First-principles data

Within DD-PBE0 on HSE06 geometries, the O-vacancy pair (O_{C}–V_{C}) in 3C-SiC (3C polytype, charge +1, spin 1/2, about Cs symmetry, nucleus: C with 4 Si at 1.87 to 2.02 Å, 3.42 Å from the atom with the most spin, mean of 2 alike) is found to have an isotropic ¹³C hyperfine coupling constant of 39.6 MHz, an axial component b of the carbon-13 hyperfine tensor (A∥ = a + 2b) of 4.78 MHz and a Voronoi spin population of the atom of 0.050 electrons.
B on Si's site next to C on Si's site in β-Si3N4 (space group P63/m) (charge 0, spin 1/2, about C1 symmetry, nucleus: C with 3 N at 1.34 to 1.44 Å, part of the defect, 2.57 Å from the atom with the most spin) was studied in HSE, where its isotropic ¹³C hyperfine coupling constant equals 0.23 MHz, its axial component b of the carbon-13 hyperfine tensor (A∥ = a + 2b) equals 0.86 MHz, its Voronoi spin population of the atom equals -0.001 electrons and its local p-channel spin population (PAW-sphere projection) equals 0.001 electrons.
The As-vacancy pair (As_{C}–V_{C}) in cubic diamond (C) (charge 0, spin 1/2, about C2h symmetry, nucleus: C with 3 C at 1.51 to 1.54 Å and 1 As at 2.01 Å, with the most spin, mean of 4 alike) was studied in HSE, where its isotropic ¹³C hyperfine coupling constant equals 60.1 MHz, its axial component b of the carbon-13 hyperfine tensor (A∥ = a + 2b) equals 19.8 MHz, its Voronoi spin population of the atom equals 0.169 electrons, its local s-channel spin population (PAW-sphere projection) equals 0.011 electrons and its local p-channel spin population (PAW-sphere projection) equals 0.108 electrons.
C on the O site in MgO (space group Fm-3m) (charge -1, spin 1/2, about D3d symmetry, nucleus: C with 6 Mg at 2.11 Å, part of the defect and with the most spin) was studied in PBEsol on HSE06 geometries, where its isotropic ¹³C hyperfine coupling constant equals 23.2 MHz, its axial component b of the carbon-13 hyperfine tensor (A∥ = a + 2b) equals 57.9 MHz and its Voronoi spin population of the atom equals 0.667 electrons.
The C-vacancy pair (C_{Al}–V_{O}) in α-Al2O3 (charge 0, spin 1/2, about C1 symmetry, nucleus: C with 2 O at 1.47 Å and 1 Al at 2.23 Å, part of the defect and with the most spin) was studied in r²SCAN on HSE06 geometries (remark: this charge is never the stable one; in a test radical the isotropic part was over 25% off the all-electron value), where its isotropic ¹³C hyperfine coupling constant equals 312 MHz and its axial component b of the carbon-13 hyperfine tensor (A∥ = a + 2b) equals 87.0 MHz.
Within DD-PBE0 on HSE06 geometries, the Sn-C pair (Sn_{Si}–C_{i}) in diamond cubic Si (space group Fd-3m) (charge -1, spin 1/2, about Cs symmetry, nucleus: C with 3 Si at 1.76 to 1.79 Å, part of the defect, 1.76 Å from the atom with the most spin) (remark: probably depends on the cell's size) is found to have an isotropic ¹³C hyperfine coupling constant of -0.47 MHz, an axial component b of the carbon-13 hyperfine tensor (A∥ = a + 2b) of 0.92 MHz and a Voronoi spin population of the atom of 0.005 electrons.